First-principles data

When β-K2SO4-type Rb<sub>2</sub>ZnBr<sub>4</sub> is calculated with r2SCAN+rVV10, the mean net atomic charge of Rb from Bader analysis is 0.86 e, the mean net atomic charge of Zn from Bader analysis is 1.00 e and the mean net atomic charge of Br from Bader analysis is -0.68 e.